When a two-dimensional structure of ZrMoSe4 is calculated with DFT (r2SCAN), the lattice constant a is 3.510 Å, the lattice constant b is 12.18 Å and the height between the outermost atoms is 3.393 Å.